First-principles data

## abstraction reaction Ti(CH3)Cl3 + SiCl3 → Ti(CH3)Cl2 + SiCl4 in the gas phase
ωB97M-V//ωB97X-D3(BJ) results
remark: this method missed its lab check on activation energies
enthalpy barrier at 298 K with respect to the free reactants on the doublet potential energy surface: 3.1 kJ/mol